DFT results

## ordered CdSe₀.₈Te₀.₂ [I4/mmm]
GGA-PBEsol results
remark: doubtful
refractive index at 193 nm: 1.125

## CIN [P4/nmm], lattice fixed to that of CBrN
DSH results
calculated band gap: 6.69 eV

## CuSnF6 [P-31c]
SevenNet-l3i5 (machine-learned potential) results
formation energy: -2.12 eV/atom

## TiFe₂Zn [P4/mmm]
SevenNet-0 (machine-learned potential) results
remark: doubtful: it relaxed to a cell whose proportions differ from the given one's by over 8%
bulk modulus: 192 GPa

## Cu₄NiCd [P4/mmm], lattice fixed to that of Pt₄NiCd
HSE results
calculated band gap: 0.00 eV

## CdHg3STe3 [Amm2], +1% biaxial strain in the (001) plane
GGA-PBEsol results
energy relative to the unstrained cell: 0.716 meV/atom
mean in-plane stress, positive in tension: 0.356 GPa

## Hf₂VSSe₅ [P3m1]
rev-vdW-DF2 results
formation energy: -1.13 eV/atom

## NaScSe₂ [P3m1], lattice fixed to that of CuScSe₂
DFT-LDA results
hole mass (harmonic mean over directions): 0.765 m_e

## AgCo7 [P-6m2]
r²SCAN results
density of states within about 0.2 eV of the Fermi level: 0.800 states/eV per atom
spin polarisation near the Fermi level: -69.06 %
largest spin moment on one atom: 1.935 μB

## CdMgSe2 [Pmmn], on the lattice of PbMgSe2
rev-vdW-DF2 results
reflectance at 589 nm: 34.14 %
refractive index at 589 nm: 3.172
refractive index at 193 nm: 1.849
extinction coefficient at 193 nm: 1.642

## Ba₄BiI₅ [Immm]
PET-OMat-S+D3(BJ) (machine-learned potential) results
bulk modulus: 18 GPa

## PuIn3 [P4/mmm], +1.6% biaxial strain in the (001) plane
r²SCAN results
remark: not the ground state
density of states within about 0.4 eV of the Fermi level: 0.923 states/eV per atom
largest spin moment on one atom: 5.226 μB